First-principles data

## Ca2Pt3Sb in R-3m
TM results
electronic density of states near the Fermi level (within about 0.2 eV): 0.428 states/eV per atom

## MgNb2Rh3 in P4/mmm
HSE06 results
remark: doubtful: the average over energy may be far from the value at the Fermi level itself, and can even change the other way
electronic density of states near the Fermi level (within about 0.2 eV): 0.704 states/eV per atom

## tetragonal PtIr2CuAl4 in P4mm, No. 99
LDA (VWN) results
electronic density of states near the Fermi level (within about 0.2 eV): 0.303 states/eV per atom

## hexagonal Hf4SeS in P-6m2, No. 187
PBEsol+SOC results
electronic density of states near the Fermi level (within about 0.2 eV): 0.465 states/eV per atom

## hexagonal NbAuAl in P63/mmc, No. 194
r2SCAN+rVV10 results
electronic density of states near the Fermi level (within about 0.2 eV): 0.613 states/eV per atom

## tetragonal Hf2PdCu in P4/mmm, No. 123
r2SCAN results
electronic density of states near the Fermi level (within about 0.2 eV): 0.855 states/eV per atom
⟨vF⟩: 3.460 10⁵ m/s
intraband plasma frequency ωp (isotropic average): 4.562 eV
basal-plane Drude plasma energy ħω_p: 4.556 eV
intraband plasma frequency ωp (E ∥ c): 4.575 eV
mean ρ0 × λ over crystal directions: 9.905 10⁻¹⁶ Ω m²

## α-TiCr2
MS2 results
electronic density of states near the Fermi level (within about 0.2 eV): 0.520 states/eV per atom

## cubic MoWV4 in F-43m, No. 216
AM05 results
electronic density of states near the Fermi level (within about 0.2 eV): 0.568 states/eV per atom

## Y2ZrAl6 in P6/mmm, on the lattice of Sc2ZrAl6
PBEsol+SOC results
electronic density of states near the Fermi level (within about 0.2 eV): 0.310 states/eV per atom

## tetragonal ZnTaN2 in P4/mmm, No. 123, at the lattice parameters of MgTaN2
TPSS results
electronic density of states near the Fermi level (within about 0.2 eV): 0.199 states/eV per atom
⟨vF⟩: 8.392 10⁵ m/s

## trigonal TiMoS3Se in P3m1, No. 156, +2.25% axial strain in the [11-20] direction
GFN1-xTB (tight binding) results
remark: doubtful: it relaxed to a cell whose proportions differ from the given one's by over 8%
electronic density of states near the Fermi level (within about 0.2 eV): 0.696 states/eV per atom
strain energy Es: 3.201 meV/atom
stress along the uniaxial loading direction (positive for tension): 2.449 GPa

## ScAgCuIn in F-43m
r2SCAN results
electronic density of states near the Fermi level (within about 0.2 eV): 0.364 states/eV per atom
⟨vF⟩: 6.445 10⁵ m/s
intraband plasma frequency ωp (isotropic average): 4.817 eV
mean ρ0 × λ over crystal directions: 14.20 10⁻¹⁶ Ω m²

## orthorhombic ScAuC2 in Amm2, No. 38
r2SCAN results
electronic density of states near the Fermi level (within about 0.2 eV): 0.370 states/eV per atom
⟨vF⟩: 4.504 10⁵ m/s
intraband plasma frequency ωp (isotropic average): 4.043 eV
mean ρ0 × λ over crystal directions: 16.59 10⁻¹⁶ Ω m²

## orthorhombic TaCu in Pnma, No. 62
PBEsol results
electronic density of states near the Fermi level (within about 0.2 eV): 0.778 states/eV per atom
modulus of rigidity (Hill average): 47.70 GPa
Hill Young's modulus EH: 132.6 GPa
ν (Hill average): 0.390
vL (polycrystal): 4.366 km/s
polycrystalline transverse sound velocity: 1.856 km/s

## hexagonal Mo4GeC2Sb in P-6m2, No. 187, at the lattice parameters of Nb4GeC2Sb
OFR2 results
electronic density of states near the Fermi level (within about 0.2 eV): 0.655 states/eV per atom

## monoclinic Ca2FeCo3Si2P2 in C2, No. 5, +1.2% (001) biaxial strain
HSE06 results
electronic density of states near the Fermi level (within about 0.2 eV): 0.221 states/eV per atom
strain energy Es: 3.454 meV/atom
⟨σ∥⟩ (tension positive): 3.232 GPa

## orthorhombic TaPt in Cmcm, No. 63
PBEsol results
electronic density of states near the Fermi level (within about 0.2 eV): 0.913 states/eV per atom
⟨vF⟩: 3.310 10⁵ m/s
modulus of rigidity (Hill average): 61.09 GPa
Hill Young's modulus EH: 169.9 GPa
intraband plasma frequency ωp (isotropic average): 4.783 eV
mean ρ0 × λ over crystal directions: 8.796 10⁻¹⁶ Ω m²

## monoclinic LaAu3Ge in Cm, No. 8
r2SCAN results
electronic density of states near the Fermi level (within about 0.2 eV): 0.408 states/eV per atom

## hexagonal LaPdAl in P-6m2, No. 187
BEEF-vdW results
electronic density of states near the Fermi level (within about 0.2 eV): 0.881 states/eV per atom
⟨vF⟩: 4.091 10⁵ m/s

## orthorhombic Zr4N3 in Cmmm, No. 65
vdW-DF2 results
electronic density of states near the Fermi level (within about 0.2 eV): 0.468 states/eV per atom

## tetragonal CaLaRh2 in P4/mmm, No. 123
OFR2 results
remark: doubtful
electronic density of states near the Fermi level (within about 0.2 eV): 0.527 states/eV per atom
⟨vF⟩: 4.398 10⁵ m/s

## MnCo4Al2In in Pmmm
LDA+SOC results
electronic density of states near the Fermi level (within about 0.2 eV): 0.588 states/eV per atom
maximum spin magnetic moment on a single atom: 2.591 μ_B
maximum on-site orbital magnetic moment (absolute value): 0.022 μ_B

## orthorhombic Sn3Si2C3 in Fmm2, No. 42
WC results
electronic density of states near the Fermi level (within about 0.2 eV): 0.554 states/eV per atom

## fluorite-type CoSi2 in Fm-3m
r2SCAN+rVV10 results
electronic density of states near the Fermi level (within about 0.2 eV): 0.323 states/eV per atom
⟨vF⟩: 7.879 10⁵ m/s